As measured, unstrained CaO3Sn (orthorhombic perovskite) has a band gap of 4.4 eV. According to r2SCAN meta-GGA, post-perovskite CaO₃Sn (+1% axial strain in the [100] direction) has a calculated band gap of 3.2 eV. According to MACE-MPA-0 (machine-learned potential), NiSn (P6/mmm) has a lowest optical phonon at the zone centre (negative if imaginary) of 71.39 cm⁻¹. At the r2SCAN meta-GGA level, Ba2RhPd (R3m) (+2.25% uniaxial strain along [1-100]) shows a density of states within about 0.2 eV of the Fermi level of 0.558 states/eV per atom, a mean Fermi velocity of 3.003 10⁵ m/s, an energy relative to the unstrained cell of 2.727 meV/atom and a uniaxial stress, positive in tension of 1.007 GPa. According to r²SCAN+D3(BJ), As2Se3 (C2/m) (+3% uniaxial strain along [100]) has a longest distance from As to its first shell of neighbours of 2.864 Å and a mean transverse strain of -0.383 %.